DFT results

formula  symmetry  system  theory  remark  surface energy γ [J/m²]
double perovskite Ba2MgMoO6(110) surface  -  -  r2SCAN  -  1.10
orthorhombic trinickel boride(111) surface  #62  treated as non-magnetic  r2SCAN+rVV10  -  2.94
Fe3CoAl4  P4/mmm  (112) surface  r2SCAN  -  2.06
triclinic Na3CuAl4O8(110) surface  #1  -  r2SCAN  may be polar  1.24
rhombohedral Ti3C(10-14) surface  #166  -  r2SCAN  -  2.30
hexagonal Sr6RhCu5As6(10-11) surface  #189  -  r2SCAN  -  0.94
hexagonal LaNi2Zn3(10-10) surface  #191  treated as non-magnetic  r2SCAN  -  1.20
W2RuN  P-6m2  (10-11) surface  r2SCAN  -  3.39
Hf2ON2  P1  (1-31) surface  r2SCAN  -  1.51
tetragonal CsN3  I4/mcm  (112) surface  r2SCAN+rVV10  -  0.23
Ca9Ge2S8  P21/m  (001) surface  r2SCAN  -  0.35
monoclinic Tm3AlO6(112) surface  #14  -  r2SCAN  -  1.31
monoclinic Ag2Te2S(310) surface  #12  -  r2SCAN+rVV10  -  0.33
triclinic Bi8In3IrTa3SbO28(112) surface  #1  -  r2SCAN  -  0.85
orthorhombic ZnBeAlPN4(100) surface  #33  -  r2SCAN  -  1.81
Hf6AgHg  Pm-3  (211) surface  r2SCAN+rVV10  -  2.14
Pb15NiS32  C2  (22-1) surface, no spin  r2SCAN  -  0.24
tetragonal In2SbAs(100) surface  #92  -  r2SCAN+rVV10  -  0.41
trigonal NaSbTe2(01-12) surface  #164  -  r2SCAN+rVV10  -  0.37
Lu2CuAl  P4/mmm  (212) surface  r2SCAN  -  1.44
monoclinic tungsten disilicide(11-2) surface  #12  -  PBEsol  -  2.34
triclinic Cs4Bi2O5(011) surface  #2  -  r2SCAN+rVV10  -  0.30
orthorhombic YZrNi2(001) surface  #38  treated as non-magnetic  PBEsol  -  1.31
TlAg16Ga7B8O32  P1  (101) surface  r2SCAN  -  0.56